First-principles data

Q: What does r2SCAN meta-GGA give for hexagonal CaIrB (space group P-6m2, No. 187)?
A: The heat of formation is -0.6 eV per atom.

Q: What does r2SCAN meta-GGA give for orthorhombic NaPtRhO₄ (space group Imma, No. 74)?
A: The heat of formation is -1.1 eV per atom.

Task: estimate the r2SCAN meta-GGA result for HfMn2Ga5 (space group I4/mmm).
Answer: heat of formation -0.3 eV per atom

Task: estimate the r2SCAN meta-GGA result for tetragonal Mn₂CuAl₃ (space group P4/mmm, No. 123).
Answer: heat of formation -0.3 eV per atom

Q: What does r2SCAN meta-GGA give for SrIr2Sb2 (space group P21/m)?
A: The heat of formation is -0.6 eV per atom.

Task: estimate the r2SCAN meta-GGA result for FeCu2Al3 (space group Cmmm).
Answer: heat of formation -0.2 eV per atom

Task: estimate the r2SCAN meta-GGA result for monoclinic Sr₂Au₇Ga₂ (space group C2/m, No. 12).
Answer: heat of formation -0.5 eV per atom

Task: estimate the r2SCAN meta-GGA result for monoclinic Rb₂Cr₂O₇ (space group C2/c, No. 15).
Answer: heat of formation -2.0 eV per atom

Task: estimate the r2SCAN meta-GGA result for hexagonal Ca₄Cu₃Zn₂As₅ (space group P6₃/mmc, No. 194).
Answer: heat of formation -0.9 eV per atom

Q: What does r²SCAN+rVV10 give for NaH2Cl3 (space group P21/m)?
A: The heat of formation is -1.1 eV per atom.

Task: estimate the r2SCAN meta-GGA result for MoMn2GaN (space group P4/mmm).
Answer: heat of formation -0.4 eV per atom

Task: estimate the r2SCAN meta-GGA result for tetragonal LiCeOS (space group P4/nmm, No. 129).
Answer: heat of formation -2.7 eV per atom